Computed values

## Ti$_8$C$_3$N$_2$ (space group R$\bar{3}$m, rhombohedral)
r2SCAN results
density: 4.78 g/cm³
energy above competing phases: 16 meV/atom
cohesive energy: 6.55 eV/atom
states at Fermi level: 0.49 per eV per atom

## Hf$_3$Nb$_2$Ge$_3$ (space group P6$_3$/mcm, hexagonal)
r2SCAN results
bulk modulus: 157 GPa

## Sr$_5$Rh$_{14}$B$_{10}$ (space group Fmmm, orthorhombic), (1 0 5) facet
r2SCAN results
surface energy: 1.72 J/m2

## MnAgF5 (space group C2/c, no. 15)
r2SCAN results
net magnetic moment: 0.43 μB/atom

## Zr$_4$Ni$_2$N (space group Fd$\bar{3}$m, cubic), (2 1 1) facet, spin-restricted
PBEsol results
surface energy: 2.17 J/m2

## Ag$_2$HgSiSeS$_3$ (space group Cm, monoclinic)
r2SCAN results
shear modulus: 16 GPa
Young's modulus: 43 GPa

## K$_2$PbO$_3$ (potassium metaplumbate) (space group P6$_3$/mcm, hexagonal)
HSE06 results
calculated band gap: 2.42 eV

## UNi$_4$Zn (space group F$\bar{4}$3m, cubic), (1 1 0) facet
r2SCAN results
work function: 3.89 eV

## Cd2SiTe4 (space group I-4)
G0W0 with spin-orbit coupling results
calculated band gap: 1.85 eV

## Er$_2$UCo$_2$ (space group C2/c, monoclinic)
r2SCAN results
remark: 4f moments left out
net magnetic moment: 0.21 μB/atom

## Al7TiW12O48 (space group P1)
HSE06 results
calculated least direct gap: 2.38 eV

## scheelite-type hafnium germanate
HSE06 results
calculated least direct gap: 6.31 eV

## Ti2TcAl (space group Fm-3m)
r2SCAN results
volume: 15.3 Å³/atom

## Ti$_2$SnO$_6$ (space group P$\bar{3}$1m, trigonal)
r²SCAN+rVV10 results
volume: 10.7 Å³/atom

## BaTaS$_3$ (space group P6$_3$/mmc, hexagonal)
r²SCAN+rVV10 results
density: 5.93 g/cm³
energy above competing phases: 4 meV/atom
cohesive energy: 5.74 eV/atom
states at Fermi level: 0.22 per eV per atom
experiment: density = 5.8 g/cm³ (hexagonal, BaVS3 type)

## BaPdGe2 (space group Cmcm)
r2SCAN results
density: 6.85 g/cm³
energy above competing phases: 39 meV/atom
cohesive energy: 4.12 eV/atom
states at Fermi level: 0.57 per eV per atom